DFT results

crystal  theory  remark  result
gas-phase reaction ZnMe(CF3) → Zn(CF3) + Me  r²SCAN-D4//PBE0-D3(BJ)  the same calculation in ωB97M-V missed its lab check  bond dissociation enthalpy at 298 K 288.7 kJ/mol
gas-phase reaction InMe2(OMe) → InMe(OMe) + Me  ωB97M-V//PBE0-D3(BJ)  not checked against measurements  bond dissociation enthalpy at 298 K 265.0 kJ/mol; Gibbs free energy of reaction at 298 K and 1 bar 217 kJ/mol; Gibbs free energy of reaction at 500 K and 1 bar 183 kJ/mol; Gibbs free energy of reaction at 700 K and 1 bar 150 kJ/mol
the gas-phase reaction CH2Br2 → CHBr2 + H  ωB97M-V//PBE0-D3(BJ)  -  bond dissociation enthalpy at 298 K 407.4 kJ/mol; Gibbs free energy of reaction at 298 K and 1 bar 370 kJ/mol; Gibbs free energy of reaction at 500 K and 1 bar 343 kJ/mol; Gibbs free energy of reaction at 700 K and 1 bar 316 kJ/mol
gas-phase reaction Sn(SiH3)4 → Sn(SiH3)3 + SiH3  r²SCAN-D4//PBE0-D3(BJ)  -  bond dissociation enthalpy at 298 K 246.6 kJ/mol